Computed values

With a mean-field microkinetic model on rev-vdW-DF2 (worse than guessing on published processes), we obtain for thermal ALD of IrSi on Si-terminated IrSi(011) (axes b < a < c) from Ir(C2H4)2Cp, then SiHCl3, then H2 (doses: 10 Pa for 2 s then 100 Pa for 10 s then 100 Pa for 10 s, with 5 s purges) (remark: this model missed its lab check; growth from the precursor alone may be false; the model has no sink for the precursor's carbon, so any that stays limits growth; no growth of IrSi; that may be false, as this functional puts deposition too far uphill; not yet steady) a net Ir atom uptake per ALD cycle at 200 °C of 0.00 atoms/nm² and a net Si atom uptake per ALD cycle at 200 °C of 0.023 atoms/nm². With a mean-field microkinetic model on rev-vdW-DF2 (worse than guessing on published processes), we obtain for thermal atomic layer deposition of iridium on Ir(111) with Ir(EtCp)(CO)₂ as precursor, HI as first co-reactant and H2 as second co-reactant (doses: 10 Pa for 2 s then 100 Pa for 10 s then 100 Pa for 10 s, with 5 s purges) (remark: this model missed its lab check; the precursor already loosens a ligand as it lands; the model has no sink for the precursor's carbon, so any that stays limits growth; by-products leave only because the model's crowding weakens their binding; self-limited growth, with solid C favoured; growth that counts as self-limited may still rise with the dose) a net Ir atom uptake per ALD cycle at 300 °C of 1.3 atoms/nm² and a net Ir atom uptake per ALD cycle at 400 °C of 23 atoms/nm².